First-principles data

## magnesium hexafluorostannate (Fm-3m, cubic)
r2SCAN, of the electrons alone, at long wavelengths results
refractive index: 1.372
birefringence: 0.000